Crystal  Space group  Functional  Result
Rb2HgPdCl6  I4/mmm  r2SCAN+rVV10  splitting of the top two valence bands 0.75 eV
CaAuZn4  Cmcm  r2SCAN meta-GGA  cell volume per atom 18.3 Å3/atom
RbMnBr4  C2/c  r2SCAN+U+rVV10  energy above the ground-state hull 75 meV atom⁻¹; ρ 4.28 g/cm^3
Ba2Cu2RuO6  C2/m  r2SCAN meta-GGA  ρ 6.39 g/cm^3